Calculated properties

clean β-Ga2O3(010) surface, surface Ga atom (bonded to H and 3 O; 0.1 Å above the adsorbate-free surface's top heavy atom) beside reacted SiH4 (split into SiH3 (on O) and H (on Ga)), coverage = 0.73/nm2 / r²SCAN on r²SCAN+rVV10 geometries (remark: the surface is metastable, as it has a lower form; other products may be lower) / Bader charge on Ga in the ground state: 1.63 e / Bader charge on core-ionised Ga, counting the hole's positive charge: 2.02 e